Calculated properties

## initially bare Mo(110), after adsorbing 10.7 H per nm², 0.84 nm² cell
r2SCAN+rVV10 results
remark: from a provisional projection
ICOHP(H-Mo), mean for added H bonded to 3 Mo: -1.58 eV
average H–Mo ICOBI of added H atoms coordinated to 3 Mo: 0.23

## H-decorated MoS2 single layer, 2.9 H adatoms per nm², 1.40 nm² cell
r2SCAN+rVV10 results
remark: from a provisional projection
ICOHP(H-Mo), mean for added H bonded to 3 Mo: -1.79 eV
average H–Mo ICOBI of added H atoms coordinated to 3 Mo: 0.25